Calculated properties

[r2SCAN ΔSCF on r2SCAN+rVV10 geometries] bare, unpassivated NiSi(010) (space group No. 62, Pnma setting, b shortest), Ta atom (in Cl3Ta; bonded to 3 Cl, and to Si and 2 Ni of the surface) of reacted TaCl5 (split into Cl3Ta (on Ni and Si) and 2 × Cl (on Si)), adsorbed at a surface density of 0.89 × 10¹⁴ per cm² (remark: its lab check passed, but had no case like this; the thin slab distorts; the surface is metastable, as it has a lower form; its calibration, in a metal, may not carry over; other products may be lower; less sure for a transition metal in a compound): binding energy Eb of the tantalum 4f7/2 level with respect to the Fermi energy after calibration to one experimental line = 24.38 eV
[HSE06 ΔSCF on r2SCAN+rVV10 geometries] gaseous pentakis(dimethylamido)tantalum (Ta(NMe2)5), Ta atom (bonded to 5 N), single molecule in vacuum (remark: its lab check passed, but lacked some of these elements; its calibration, in a metal, may not carry over; less sure for a transition metal in a compound): Ta 4f7/2 binding energy (referenced to the vacuum level, calibrated to one measured line) = 29.34 eV
[HSE06 ΔSCF on r2SCAN+rVV10 geometries] gaseous (tert-butylimido)tris(diethylamido)tantalum (Ta(NtBu)(NEt2)3), Ta atom (bonded to 4 N), single molecule in vacuum (remark: its lab check passed, but lacked some of these elements; its calibration, in a metal, may not carry over; less sure for a transition metal in a compound): Ta 4f7/2 binding energy (referenced to the vacuum level, calibrated to one measured line) = 28.72 eV
[r2SCAN ΔSCF on r2SCAN+rVV10 geometries] clean Ta(110), surface Ta atom (bonded to 10 Ta, and to O of the adsorbate; level with the adsorbate-free surface's top heavy atom; one of 3 alike) beside reacted acetic acid (split into C2H3O (on Ta) and OH (on Ta)), adsorbed at a surface density of 0.81 × 10¹⁴ per cm² (remark: other products may be lower): binding energy Eb of the tantalum 4f7/2 level with respect to the Fermi energy after calibration to one experimental line = 22.18 eV, Ta 4f7/2 BE shift from the substrate signal = 0.62 eV, initial-state part of BE(Ta 4f7/2) − BE(substrate Ta 4f7/2) = 0.71 eV, final-state (screening) contribution to the Ta 4f7/2 binding energy shift from the substrate line = -0.09 eV
[PBEsol ΔSCF on r2SCAN+rVV10 geometries] distorted cubic TaN(100) without adsorbates, surface Ta atom (bonded to H and 5 N; 0.6 Å below the adsorbate-free surface's top heavy atom; one of 2 alike) beside intact adsorbed SiH4, adsorbed at a surface density of 0.65 × 10¹⁴ per cm² (remark: its lab check passed, but had no case like this; the thin slab distorts; the surface is metastable, as it has a lower form; the slab is probably too thin, so it may be 0.4 eV off; its calibration, in a metal, may not carry over; at best metastable, as a reacted form is lower): binding energy Eb of the tantalum 4f7/2 level with respect to the Fermi energy after calibration to one experimental line = 23.62 eV
[r2SCAN ΔSCF on r2SCAN+rVV10 geometries] α-cristobalite SiO2(101) with 4.9 single silanols per nm², Ta atom (in Cl3HOTa; bonded to O and 3 Cl, and to 2 O of the surface) of the adsorbed product of the step O-TaCl4* + H2O → O-TaCl3(OH)* + HCl (earlier: TaCl5 binds at O-H and loses Cl as HCl), coverage 0.61 per nm² (remark: its lab check passed, but had no case like this; its calibration, in a metal, may not carry over; the product may have lower forms; less sure for a transition metal in a compound): Ta 4f7/2 BE (vs. E_vac of the adsorbate-free surface, one-point calibration to experiment) = 33.23 eV
[PBEsol ΔSCF on r2SCAN+rVV10 geometries] bare Mo(110), Ta atom (in C8H24N4Ta; bonded to 4 N, and to 2 Mo of the surface) of reacted Ta(NMe2)5 (split into C8H24N4Ta (on Mo) and C2H6N (on Mo)), coverage 0.89 per nm² (remark: its lab check passed, but had no case like this; its calibration, in a metal, may not carry over; other products may be lower; less sure for a transition metal in a compound): binding energy Eb of the tantalum 4f7/2 level with respect to the Fermi energy after calibration to one experimental line = 23.43 eV
[RPBE ΔSCF on r2SCAN+rVV10 geometries] clean C54-TiSi2(001), Ta atom (in C8H24N4Ta; bonded to 4 N, and to 2 Si of the surface) of reacted Ta(NMe2)5 (split into C8H24N4Ta (on Si and Ti) and C2H6N (on Ti)), adsorbed at a surface density of 0.64 × 10¹⁴ per cm² (remark: its lab check passed, but had no case like this; the thin slab distorts; the surface is metastable, as it has a lower form; its calibration, in a metal, may not carry over; other products may be lower; less sure for a transition metal in a compound): binding energy Eb of the tantalum 4f7/2 level with respect to the Fermi energy after calibration to one experimental line = 23.45 eV
[HSE06 ΔSCF on r2SCAN+rVV10 geometries] Si(100)-(2×1), with one H on each dimer atom, Ta atom (bonded to H and 5 Cl) of intact adsorbed TaCl5, coverage 0.85 per nm² (remark: its lab check passed, but had no case like this; its calibration, in a metal, may not carry over; less sure, as electrons probably drifted into a level that the hole pulls down; less sure for a transition metal in a compound): Ta 4f7/2 BE (vs. E_vac of the adsorbate-free surface, one-point calibration to experiment) = 31.65 eV
[HSE06 ΔSCF on r2SCAN+rVV10 geometries] a-InGaZnO4 with OH coverage of 6.9 nm⁻², Ta atom (in Cl4Ta; bonded to 4 Cl, and to 2 O of the surface) of reacted TaCl5 (split into Cl4Ta (on In and O) and Cl (on Ga)), adsorbed at a surface density of 0.86 × 10¹⁴ per cm² (remark: its lab check passed, but had no case like this; one small patch, and a learned potential made the glass; the surface is metastable, as it has a lower form; its calibration, in a metal, may not carry over; other products may be lower; less sure for a transition metal in a compound): Ta 4f7/2 BE (vs. E_vac of the adsorbate-free surface, one-point calibration to experiment) = 31.45 eV
[RPBE ΔSCF on r2SCAN+rVV10 geometries] gaseous pentamethoxotantalum (Ta(OMe)5), Ta atom (bonded to 5 O), single molecule in vacuum (remark: its lab check passed, but lacked some of these elements; its calibration, in a metal, may not carry over; less sure for a transition metal in a compound): Ta 4f7/2 binding energy (referenced to the vacuum level, calibrated to one measured line) = 30.92 eV
[r2SCAN ΔSCF on r2SCAN+rVV10 geometries] a-Al2O3 with OH coverage of 7.2 nm⁻², Ta atom (bonded to 5 F, and to 3 O of the surface) of intact adsorbed TaF5, adsorbed at a surface density of 0.90 × 10¹⁴ per cm² (remark: its lab check passed, but had no case like this; one small patch, and a learned potential made the glass; the surface is metastable, as it has a lower form; its calibration, in a metal, may not carry over; a bond of the surface opens; less sure for a transition metal in a compound): Ta 4f7/2 BE (vs. E_vac of the adsorbate-free surface, one-point calibration to experiment) = 32.69 eV
[PBEsol ΔSCF on r2SCAN+rVV10 geometries] β-Si3N4(0001) with 6.0 NH2 and 6.0 NH per nm², Ta atom (in C8H24N4Ta; bonded to 4 N, and to N of the surface) of the adsorbed product of the step N-H* + Ta(NMe2)5 → N-Ta(NMe2)4* + HNMe2, coverage 0.67 per nm² (remark: its lab check passed, but had no case like this; its calibration, in a metal, may not carry over; the product may have lower forms; less sure for a transition metal in a compound): Ta 4f7/2 BE (vs. E_vac of the adsorbate-free surface, one-point calibration to experiment) = 28.06 eV
[HSE06 ΔSCF on r2SCAN+rVV10 geometries] gaseous (tert-butylimido)tris(ethylmethylamido)tantalum (Ta(NtBu)(NEtMe)3), Ta atom (bonded to 4 N), single molecule in vacuum (remark: its lab check passed, but lacked some of these elements; its calibration, in a metal, may not carry over; less sure for a transition metal in a compound): Ta 4f7/2 binding energy (referenced to the vacuum level, calibrated to one measured line) = 28.83 eV
[r2SCAN ΔSCF on r2SCAN+rVV10 geometries] hydroxylated m-HfO2(-111) with terminal and bridging OH coverages of 2.3 and 2.3 nm⁻², Ta atom (in C10H31N5Ta; bonded to 5 N, and to O of the surface) of reacted Ta(NMe2)5 (turned into C10H31N5Ta (with H from the slab, on Hf and O)), adsorbed at a surface density of 0.76 × 10¹⁴ per cm² (remark: its lab check passed, but had no case like this; its calibration, in a metal, may not carry over; other products may be lower; less sure for a transition metal in a compound): Ta 4f7/2 BE (vs. E_vac of the adsorbate-free surface, one-point calibration to experiment) = 29.54 eV
[RPBE ΔSCF on r2SCAN+rVV10 geometries] clean TiN(100) slab, Ta atom (bonded to 5 Cl, and to N of the surface) of intact adsorbed TaCl5, adsorbed at a surface density of 0.86 × 10¹⁴ per cm² (remark: its lab check passed, but had no case like this; its calibration, in a metal, may not carry over; less sure for a transition metal in a compound): binding energy Eb of the tantalum 4f7/2 level with respect to the Fermi energy after calibration to one experimental line = 24.06 eV
[r2SCAN ΔSCF on r2SCAN+rVV10 geometries] Ru(0001), with a full layer of H in fcc hollows, Ta atom (in C10H31N5Ta, which has no bond to the surface; bonded to 5 N) of reacted Ta(NMe2)5 (turned into C10H31N5Ta (with H from the slab, with no bond to the surface)), coverage 0.99 per nm² (remark: its lab check passed, but had no case like this; its calibration, in a metal, may not carry over; other products may be lower; the hole is probably overscreened in this small cell; a charge-transfer final state, so the main line may lie higher; less sure for a transition metal in a compound): binding energy Eb of the tantalum 4f7/2 level with respect to the Fermi energy after calibration to one experimental line = 25.08 eV
[PBEsol ΔSCF on r2SCAN+rVV10 geometries] clean TaC(100) slab (remark: its lab check passed, but had no case like this; its calibration, in a metal, may not carry over): Ta 4f7/2 XPS binding energy in the bulk interior, Fermi-level referenced and calibrated to a single measured line = 23.42 eV
[r2SCAN ΔSCF on r2SCAN+rVV10 geometries] clean RuAl(110) slab, Ta atom (bonded to 5 N, and to 2 Al of the surface) of intact adsorbed Ta(NMe2)5, adsorbed at a surface density of 1.00 × 10¹⁴ per cm² (remark: its lab check passed, but had no case like this; its calibration, in a metal, may not carry over; at best metastable, as a reacted form is lower; less sure for a transition metal in a compound): binding energy Eb of the tantalum 4f7/2 level with respect to the Fermi energy after calibration to one experimental line = 24.43 eV
[RPBE ΔSCF on r2SCAN+rVV10 geometries] clean Ir(111), Ta atom (in Cl4Ta; bonded to 4 Cl, and to 3 Ir of the surface) of the adsorbed product of the step TaCl5 → TaCl4* + Cl*, adsorbed at a surface density of 0.98 × 10¹⁴ per cm² (remark: its lab check passed, but had no case like this; its calibration, in a metal, may not carry over; the product may have lower forms; less sure for a transition metal in a compound): binding energy Eb of the tantalum 4f7/2 level with respect to the Fermi energy after calibration to one experimental line = 24.21 eV
[r2SCAN ΔSCF on r2SCAN+rVV10 geometries] bare CoSi2(111) slab whose topmost trilayer is Si–Co–Si, Ta atom (in Cl3Ta; bonded to 3 Cl, and to 4 Si and 3 Co of the surface) of reacted TaCl5 (split into Cl3Ta (on Co and Si), Cl (on Si) and Cl (on Co and Si)), adsorbed at a surface density of 0.91 × 10¹⁴ per cm² (remark: its lab check passed, but had no case like this; its calibration, in a metal, may not carry over; other products may be lower; less sure for a transition metal in a compound): binding energy Eb of the tantalum 4f7/2 level with respect to the Fermi energy after calibration to one experimental line = 23.39 eV
[HSE06 ΔSCF on r2SCAN+rVV10 geometries] a-Ta2O5 with OH coverage of 4.7 nm⁻², surface Ta atom (bonded to 5 O; 3.6 Å below the surface's top heavy atom; one of 4 alike) (remark: its lab check passed, but had no case like this; one small patch, and a learned potential made the glass; the surface is metastable, as it has a lower form; its calibration, in a metal, may not carry over; less sure for a transition metal in a compound): Ta 4f7/2 binding energy (referenced to the vacuum level, calibrated to one measured line) = 31.02 eV
[RPBE ΔSCF on r2SCAN+rVV10 geometries] gaseous pentaethoxotantalum (Ta(OEt)5), Ta atom (bonded to 5 O), single molecule in vacuum (remark: its lab check passed, but lacked some of these elements; its calibration, in a metal, may not carry over; less sure for a transition metal in a compound): Ta 4f7/2 binding energy (referenced to the vacuum level, calibrated to one measured line) = 30.68 eV
[RPBE ΔSCF on r2SCAN+rVV10 geometries] gaseous tantalum pentaiodide (TaI5), Ta atom (bonded to 5 I), isolated molecule (remark: its lab check passed, but lacked some of these elements; its calibration, in a metal, may not carry over; less sure for a transition metal in a compound): Ta 4f7/2 binding energy (referenced to the vacuum level, calibrated to one measured line) = 31.73 eV